Simulation summary

[PBE0-D3(BJ)] gas-phase reaction BF → B + F: B-L bond length in the reactant (L = leaving ligand, bound through F) = 1.263 angstrom, total Wiberg-Mayer bond order to the leaving ligand = 1.27, reciprocal of the compliance constant of the bond that breaks = 820 N/m, Bader charge of the leaving ligand in the reactant = -0.90 e, vertical electronic dissociation energy (unrelaxed fragments) = 749 kJ/mol
[PBE0-D3(BJ)] gas-phase reaction BF3 → BF2 + F: B-L bond length in the reactant (L = leaving ligand, bound through F) = 1.311 angstrom, total Wiberg-Mayer bond order to the leaving ligand = 0.97, reciprocal of the compliance constant of the bond that breaks = 722 N/m, Bader charge of the leaving ligand in the reactant = -0.83 e, vertical electronic dissociation energy (unrelaxed fragments) = 701 kJ/mol